DFT results

rutile tin dioxide, Sc substitutional on Sn, charge -1, atom: Sn with 6 O at 2.04 to 2.08 Å, 3.2 Å from the defect by PBEsol ΔSCF on r2SCAN geometries (remark: such values missed their lab check, which had only other elements) => core-level Sn 3d binding-energy shift (relative to the perfect crystal) -0.46 eV
gaseous c-C5HF7, name: 1,3,3,4,4,5,5-heptafluorocyclopentene by B2GP-PLYP-D3(BJ)//ωB97X-D3(BJ) (remark: not checked against measurements) => anion vertical detachment energy 1.77 eV
vapor-phase NSi2H6 splitting into neutral SiH3N and SiH3 fragments, parent molecule: disilylaminyl radical by B2GP-PLYP-D3(BJ)//ωB97X-D3(BJ) (remark: not checked against measurements) => bond dissociation energy at 0 K 4.03 eV
In-Ga-Zn oxide (amorphous, 5:1:3 metal atomic ratio), O atom (neighbours Zn at 1.98 Å (which has 4 O), Zn at 1.98 Å (4 O), Zn at 2.00 Å (4 O), In at 2.16 Å (6 O)), defect-free, quenched sample 1, 1 eV broadening, energy scale calibrated to ZnO's measured peak by r2SCAN with half a core hole (remark: not checked against measurements; a learned potential made the glass) => peak cross-section of the O K-edge absorption (1st of 2 peaks) 0.75 Mb, peak cross-section of the O K-edge absorption (2nd of 2 peaks) 1.18 Mb